{"compound": "YCd2SbO6", "space_group": "R3", "system": "+2.25% shear strain between [0001] and [11-20]", "method": "MACE-MPA-0 (machine-learned potential)", "E_strained − E_unstrained [meV/atom]": 1.342, "shear stress σ_s [GPa]": 1.404}
{"compound": "MgMoN2", "space_group": "P6_3/mmc, hexagonal", "system": "(10-10) plane strained biaxially by +1.5%", "method": "r2SCAN", "E_strained − E_unstrained [meV/atom]": 7.759, "average in-plane stress (tensile positive) [GPa]": 8.360}
{"compound": "cubic boron nitride", "system": "uniaxial strain ε = -1.5% along [111]", "method": "PET-OMat-S+D3(BJ) (machine-learned potential)", "E_strained − E_unstrained [meV/atom]": 4.293, "stress along the uniaxial loading direction (positive for tension) [GPa]": -15.27}
{"compound": "ordered In0.5GaAl0.5O3", "space_group": "R-3, rhombohedral", "system": "(0001) plane strained biaxially by +1.5%", "method": "r²SCAN+D3(BJ)-ATM", "E_strained − E_unstrained [meV/atom]": 7.428, "average in-plane stress (tensile positive) [GPa]": 7.457}
{"compound": "PtS2", "space_group": "R-3m", "system": "-1.2% biaxial strain in the (0001) plane", "method": "GFN1-xTB (tight binding)", "remark": "doubtful: it relaxed to a cell whose proportions differ from the given one's by over 8%", "E_strained − E_unstrained [meV/atom]": 1.688, "average in-plane stress (tensile positive) [GPa]": -1.318}
{"compound": "barium aluminum oxide", "space_group": "Ama2, orthorhombic", "system": "(001) plane strained biaxially by +1%", "method": "rigid-ion Morse (force field)", "E_strained − E_unstrained [meV/atom]": 1.524, "average in-plane stress (tensile positive) [GPa]": 1.665}
{"compound": "InAl3P2Sb2", "space_group": "R3m", "system": "+1% biaxial strain in the (0001) plane", "method": "PBEsol", "E_strained − E_unstrained [meV/atom]": 2.052, "average in-plane stress (tensile positive) [GPa]": 1.266}
{"compound": "sinoite (disilicon dinitride oxide)", "system": "(001) plane strained biaxially by +3%", "method": "PBEsol", "E_strained − E_unstrained [meV/atom]": 23.43, "average in-plane stress (tensile positive) [GPa]": 10.66}
{"compound": "Ti2ZrVGe2", "space_group": "P-4m2", "system": "-0.5% biaxial strain in the (001) plane", "method": "PET-OMat-S (machine-learned potential)", "E_strained − E_unstrained [meV/atom]": 0.623, "average in-plane stress (tensile positive) [GPa]": -1.186}
{"compound": "Pt2AgAu5", "space_group": "I4/mmm", "system": "-3% uniaxial strain along [110]", "method": "PET-OMAD-S (machine-learned potential)", "E_strained − E_unstrained [meV/atom]": 2.399, "stress along the uniaxial loading direction (positive for tension) [GPa]": -1.569}
{"compound": "YAlN2", "space_group": "P3m1, trigonal", "system": "uniaxial strain ∥ [1-100]: +3%, transverse dimensions constant", "method": "PBEsol", "E_strained − E_unstrained [meV/atom]": 7.537, "stress along the uniaxial loading direction (positive for tension) [GPa]": 5.639}
{"compound": "YScIn2N4", "space_group": "P4/mmm, tetragonal", "system": "(001) biaxial strain, ε_∥ = +3.6%, ε_⊥ = 0", "method": "r2SCAN", "E_strained − E_unstrained [meV/atom]": 39.51, "average in-plane stress (tensile positive) [GPa]": 12.12}
{"compound": "Sn3GeSi", "space_group": "R3m", "system": "+1.8% shear strain between [1-100] and [0001]", "method": "HSE06", "E_strained − E_unstrained [meV/atom]": 0.960, "shear stress σ_s [GPa]": 0.582}
{"compound": "ordered Sn0.5Ge0.5S0.5Te0.5", "space_group": "Pm, monoclinic", "system": "(100) biaxial strain, ε_∥ = +1%, ε_⊥ = 0", "method": "optB86b-vdW", "E_strained − E_unstrained [meV/atom]": 1.519, "average in-plane stress (tensile positive) [GPa]": 0.876}
{"compound": "hexagonal zinc monosulfide", "system": "uniaxial strain ε = +1.2% along [11-20]", "method": "PBEsol", "E_strained − E_unstrained [meV/atom]": 0.598, "stress along the uniaxial loading direction (positive for tension) [GPa]": 1.097}
{"compound": "brownmillerite Sr2In2O5", "space_group": "Ima2, orthorhombic", "system": "uniaxial strain ∥ [001]: +2%, transverse dimensions constant", "method": "PET-OMAD-S (machine-learned potential)", "E_strained − E_unstrained [meV/atom]": 3.101, "stress along the uniaxial loading direction (positive for tension) [GPa]": 3.186}
{"compound": "RbMgAgTe2", "space_group": "I-4m2, tetragonal", "system": "uniaxial strain ε = -0.5% along [001]", "method": "SCAN", "E_strained − E_unstrained [meV/atom]": 0.099, "stress along the uniaxial loading direction (positive for tension) [GPa]": -0.160}
{"compound": "YZr2N3", "space_group": "I4/mmm, tetragonal", "system": "(001) plane strained biaxially by +1%", "method": "SevenNet-0 (machine-learned potential)", "E_strained − E_unstrained [meV/atom]": 3.756, "average in-plane stress (tensile positive) [GPa]": 4.537}
{"compound": "coloradoite (mercury(II) telluride)", "system": "(001) biaxial strain, ε_∥ = +2.4%, ε_⊥ = 0", "method": "Stillinger-Weber (force field)", "E_strained − E_unstrained [meV/atom]": 10.69, "average in-plane stress (tensile positive) [GPa]": 2.028}
{"compound": "ordered LaAl0.25Ga0.75", "space_group": "Cm, monoclinic", "system": "(001) biaxial strain, ε_∥ = +2%, ε_⊥ = 0", "method": "CHGNet 0.3.0 (machine-learned potential)", "remark": "doubtful: it relaxed to a cell whose proportions differ from the given one's by over 8%", "E_strained − E_unstrained [meV/atom]": 5.770, "average in-plane stress (tensile positive) [GPa]": 1.638}
{"compound": "Ba2AuP", "space_group": "Fm-3m", "system": "-0.75% biaxial strain in the (111) plane", "method": "PBEsol", "E_strained − E_unstrained [meV/atom]": 0.817, "average in-plane stress (tensile positive) [GPa]": -0.608}
{"compound": "SrCaO4", "space_group": "C2", "system": "+3% biaxial strain in the (001) plane", "method": "r2SCAN", "E_strained − E_unstrained [meV/atom]": 10.29, "average in-plane stress (tensile positive) [GPa]": 3.993}
{"compound": "ordered Mg0.2Cd0.8Te", "space_group": "R3m, rhombohedral", "system": "uniaxial strain ∥ [1-100]: +2.25%, transverse dimensions constant", "method": "SG4", "E_strained − E_unstrained [meV/atom]": 2.865, "stress along the uniaxial loading direction (positive for tension) [GPa]": 1.339}
{"compound": "Ga4CO4", "space_group": "I-4, tetragonal", "system": "uniaxial strain ε = +0.5% along [110]", "method": "PBEsol", "E_strained − E_unstrained [meV/atom]": 0.114, "stress along the uniaxial loading direction (positive for tension) [GPa]": 0.575}